Crystal; System; Method; Remark; ¹¹⁵In quadrupolar coupling constant C_Q [MHz]
amorphous InGaZnO4 of low density (4.75 g/cm³); "In atom (bonded to 4 O; 3.98 Å from the defect) at interstitial H (charge +1; as a hydroxyl; nearest metals Zn at 2.4 Å, Ga at 2.5 Å, Zn at 2.7 Å, Zn at 3.3 Å and Zn at 3.3 Å)"; HSE06 on r2SCAN geometries; "such values missed their lab check, which had only other elements; a learned potential made the glass; includes a lasting rearrangement of the glass"; -95